the (0001) alpha-elemental gadolinium surface (5.8-Å-thick slab) was studied in r2SCAN (remark: doubtful), where its density of states within about 0.2 eV of the Fermi energy equals 1.393 states/eV per atom and its spin polarization around the Fermi energy equals 51.86 %.
FeCoNi [I4mm] was studied in PBEsol, where its density of states within about 0.2 eV of the Fermi energy equals 1.140 states/eV per atom, its average band velocity magnitude at EF equals 2.621 10⁵ m/s, its spin polarization around the Fermi energy equals -65.26 % and its maximum local spin moment equals 2.471 Bohr magnetons.
A slab model of the (100) surface of Mo₃Ti₂ (around 13 Å thick, {211} surface in the parent cubic setting, substitutional Nb on the outermost Ti sites) was studied in PBEsol (remark: doubtful), where its density of states within about 0.2 eV of the Fermi energy equals 0.819 states/eV per atom.
Within PW91, a slab model of the (010) surface of Cu₅Ni (~11 Å thick) is found to have a density of states within about 0.2 eV of the Fermi energy of 0.409 states/eV per atom.
GaTiSb [Fdd2, orthorhombic] was studied in SCAN, where its density of states within about 0.2 eV of the Fermi energy equals 0.356 states/eV per atom.
Mn3Ir [P63/mmc] was studied in PBEsol, where its density of states within about 0.2 eV of the Fermi energy equals 1.062 states/eV per atom.
Within LDA, Pd₂GeSi [P2₁/m, monoclinic] is found to have a density of states within about 0.2 eV of the Fermi energy of 0.284 states/eV per atom.
Within PBEsol, the (100) rutile vanadium(IV) oxide surface [P4₂/mnm, tetragonal] (11.3-Å-thick slab) is found to have a density of states within about 0.2 eV of the Fermi energy of 0.473 states/eV per atom and a maximum local spin moment of 1.262 Bohr magnetons.
Within LDA, 1T-cobalt ditelluride is found to have a density of states within about 0.2 eV of the Fermi energy of 0.526 states/eV per atom and an average band velocity magnitude at EF of 5.499 10⁵ m/s.
Within r2SCAN, the (101) AlTh₂ surface [I4/mcm, tetragonal] (11.2-Å-thick slab) is found to have a density of states within about 0.2 eV of the Fermi energy of 1.189 states/eV per atom.
Within PBEsol, dhcp aluminium is found to have a density of states within about 0.2 eV of the Fermi energy of 0.408 states/eV per atom and an average band velocity magnitude at EF of 12.68 10⁵ m/s.
Within rev-vdW-DF2, a two-dimensional crystal of Bi₂CoSe₄ [R3̄m, rhombohedral] (N = 2 layers) is found to have a density of states within about 0.2 eV of the Fermi energy of 0.355 states/eV per atom, a spin polarization around the Fermi energy of 79.30 % and a maximum local spin moment of 0.869 Bohr magnetons.
Within PBE, the (010) Ga₂NbScSb₂ surface [Amm2, orthorhombic] (3.9-Å-thick slab) (remark: doubtful) is found to have a density of states within about 0.2 eV of the Fermi energy of 1.016 states/eV per atom.
nickel monoaluminide [R3̄m, rhombohedral] was studied in PBE, where its density of states within about 0.2 eV of the Fermi energy equals 0.403 states/eV per atom and its average band velocity magnitude at EF equals 6.308 10⁵ m/s.
the (110) zinc blende iron mononitride surface (8.9-Å-thick slab) was studied in r2SCAN (remark: doubtful), where its density of states within about 0.2 eV of the Fermi energy equals 0.578 states/eV per atom.
Within PBE, the (112̄0) PbGaIr₂ surface [P6̄m2, hexagonal] (3.9-Å-thick slab) is found to have a density of states within about 0.2 eV of the Fermi energy of 0.854 states/eV per atom.